Calculated properties

rev-vdW-DF2 run on CH on O-precovered Rh(111) (7.9 O/nm²), 1.01 nm² surface supercell (remark: the layer rearranges into a higher form than its reference, and a lower one may exist; the search may have missed a lower arrangement of the layer) finished: shortest C–Rh bond length between adsorbate and surface = 1.96 Å, internal C-H bond length of the adsorbate = 1.10 Å